Computed values

| crystal | case | method | remark | result |
|---|---|---|---|---|
| α-quartz SiO2(0001) with 9.7 F per nm² | etch step (*O)2SiF2 + F(g) → (*O)SiF3 + *O• (F• breaking the Si-O back bond, from the Si side), 1.44 nm² cell | HSE06-D3(BJ)//r2SCAN+rVV10 with a ωB97M-V cluster correction | not checked against measurements | energy of adsorption before the reaction step (negative if bound) -0.07 eV; E(product) − E(separated reactants) -0.46 eV |
| Si(100)-(2×1), with one H on each dimer atom | etch step (*Si)SiBr3 + Br(g) → *Si• + SiBr4(g) (Br• breaking the last Si-Si back bond; once the site has reacted with 2 HBr), 1.18 nm² cell | HSE06-D3(BJ)//r2SCAN+rVV10 with a CCSD(T) cluster correction | not checked against measurements; without the halogen atom's spin-orbit coupling | energy of adsorption before the reaction step (negative if bound) -0.24 eV |